Formula  Space group  System  Method  Average volume per atom [A^3/atom]
monoclinic Ti6C3S2  No. 12  +1% isotropic strain within the (100) plane  DFT-HSE06  13.1